compound  space group  method  remark  mixing energy relative to Ag and Pd in the Fm3̄m structure [meV/atom]
L10 AgPd  P4/mmm  r2SCAN  doubtful: it includes the strain energy of another functional's geometry  -63.48